DFT results

| Compound | System | Method | Remark | Oxygen-17 quadrupolar coupling C_Q [MHz] |
|---|---|---|---|---|
| InGaZnO₄ in the amorphous phase | O atom (bonded to 1 In and 3 Zn; 3.26 Å from the defect) at interstitial H (charge -1; as a hydroxyl; nearest metals Zn at 2.3 Å, In at 2.4 Å, Zn at 2.4 Å, Zn at 2.5 Å and Zn at 2.8 Å) | HSE06 on r2SCAN geometries | such values missed their lab check; a learned potential made the glass; it may ionize in a larger cell; metals trap two of the electrons, and in HSE06 such forms are almost never as stable as charge +1; includes a lasting rearrangement of the glass; the sign means little, as η is near 1 | 2.72 |